Simulation summary

With harmonic transition-state theory on rev-vdW-DF2, we obtain for H loss from Ta(NH₂)Cl₅* to give Ta(NH)Cl₅* and H* on the N-terminated (101̄1) facet of epsilon-TaN (remark: this method missed its lab check on barriers) a log10 kf(200 °C) in s⁻¹ of 9.1, a log10 kf(300 °C) in s⁻¹ of 9.7, a log10 kf(400 °C) in s⁻¹ of 10.2 and a log10 of the reverse rate constant in s⁻¹ at 300 °C, per site at unit coverages of -7.0.
With harmonic transition-state theory on r2SCAN+rVV10//rev-vdW-DF2, we obtain for the reaction Rh(CH2CHCHCH2)(Cp)* + O* → Rh(CH2CHCHCH)(Cp)* + OH* on Rh(111) (remark: the same calculation in rev-vdW-DF2 missed its lab check on barriers; the slab's lower magnetic state isn't used) a log10 of the forward rate constant in s⁻¹ at 200 °C, per site at unit coverages of -2.6, a log10 of the forward rate constant in s⁻¹ at 300 °C, per site at unit coverages of 0.1, a log10 of the forward rate constant in s⁻¹ at 400 °C, per site at unit coverages of 2.0 and a log10 of the reverse rate constant in s⁻¹ at 300 °C, per site at unit coverages of -3.9.